Simulation summary

r2SCAN on r2SCAN+rVV10 geometries predicts that a free-standing (001) film of 6 cation layers cut from monoclinic (P21/c) HfO2 (2×1 cell, bare, doped with 1 Be for Hf and 1 O vacancy per 53 Å² cell, dopants in the second cation layer) (remark: the same calculation in r2SCAN+rVV10 missed its lab check; the doped film is only metastable with the dopants in the middle) has a ΔE_seg(Be) relative to the middle of the film, < 0 if favorable of -0.986 eV per Be.